Calculated properties

crystal; space group; functional; remark; net magnetic moment μ [μB per atom]
LiNbO3-type zinc metastannate; R3c; HSE06; -; 0.0
magnesium mercury zinc selenide MgHgZn2Se4; I-4; r2SCAN; -; 0.0
Rb3TaO4; Pnma; r2SCAN; -; 0.0
La-Ni compound La2Ni; C2/m; r2SCAN; the magnetic order is undecided; 0.1
calcium gallium oxide Ca3Ga2O6; I4/mmm; PBEsol; -; 0.0
LaBiOTe2; P4/nmm; optB86b-vdW; -; 0.0
La-Pt-Sn compound LaPt5Sn3; Cmcm; r2SCAN; -; 0.0
Zr10Ir3Pt3; P-62m; r2SCAN; -; 0.0
barium calcium vanadium oxide BaCa2V2O8; R-3; r2SCAN; -; 0.0
MoZn7Ge8As12P4; P1; r2SCAN; -; 0.0
Y4As3Se; I4/mmm; r2SCAN; -; 0.0
titanium vanadium nitride TiVN; P4/nmm; r2SCAN; -; 0.0